According to r²SCAN, TaNb14Al in P4/mmm has an elastic constant C11 of 246 GPa, an elastic constant C12 of 136 GPa, an elastic constant C13 of 135 GPa, an elastic constant C33 of 246 GPa, an elastic constant C44 of 24.4 GPa and an elastic constant C66 of 30.7 GPa.